Simulation summary

According to r2SCAN on HSE06 geometries, In on Ga's site next to a vacancy of Ga in wurtzite GaN (space group P63mc) (charge 0, spin 3/2, about Cs symmetry, nucleus: Ga with 4 N at 1.92 to 1.94 Å, 1.94 Å from the atom with the most spin, mean of 2 alike) (remark: the isotropic part lacks core polarization; in a test radical the isotropic part was over 25% off the all-electron value) has an A_iso(⁶⁹Ga) of -34.0 MHz and an anisotropic part (A∥ − a_iso)/2 of the ⁶⁹Ga hyperfine interaction of -0.28 MHz.

At the DD-PBE0 on HSE06 geometries level, C substituting for As paired with the As vacancy (CAs–VAs) in zinc-blende AsGa (space group F-43m) (charge +1, spin 1/2, about Cs symmetry, nucleus: Ga with 3 As at 2.41 Å, 4.27 Å from the atom with the most spin, mean of 2 alike) (remark: this charge is never the stable one; the isotropic part lacks core polarization) shows an A_iso(⁶⁹Ga) of 29.8 MHz and an anisotropic part (A∥ − a_iso)/2 of the ⁶⁹Ga hyperfine interaction of 20.8 MHz.